First-principles data

VASP (PBE) run on Sb in +1.5% strained Si(001) in the presence of Br (Δμ = −0.45 eV) finished: surface energy γ = 0.730 J/m², potential at the clearing threshold = -0.963 eV, average surface stress = -0.0502 N/m, absolute chemical potential offset from the nearest phase boundary = 0.47 eV, ΔE (segregation) = -1.46 eV
VASP (PBE) run on Si in −1% strained Ge(001) in the presence of Te (Δμ = −0.2 eV) finished: surface energy γ = 0.499 J/m², absolute chemical potential offset from the nearest phase boundary = 0.33 eV, ΔE (segregation) = -0.0838 eV
VASP (PBE) run on Si in +0.5% strained Ge(001) in the presence of I (Δμ = −0.48 eV) finished: surface energy γ = 0.769 J/m², absolute chemical potential offset from the nearest phase boundary = 0.040 eV, ΔE (segregation) = -0.0655 eV